Calculated properties

PBEsol ΔSCF on r2SCAN geometries predicts that the vacancy-Sr pair (V_O–Sr_Hf) in monoclinic hafnia (charge -2, on the O site with 3 Hf at 2.04 to 2.14 Å, atom: Sr with 6 O at 2.28 to 2.56 Å, part of the defect) (remark: such values missed their lab check, which had only other elements) has a Sr 3d core-level binding energy shift relative to substitutional Sr on the Hf site in charge state -2 of 0.11 eV.
PBEsol on rescaled r2SCAN geometries gives a substrate-free layer, 0.69 nm thick, parallel to the (100) plane of niobium arsenide (I4₁md) (4 layers of atoms, upper face decorated with ordered fluorine adatoms (2.4 nm⁻²), J ∥ [010], T = 300 K) (remark: not checked against measurements; a slightly lower magnetic state may exist; for the clean film: a slightly lower magnetic state may exist) a ballistic conductance normalized to the clean-film value in the same crystallographic direction of 0.716.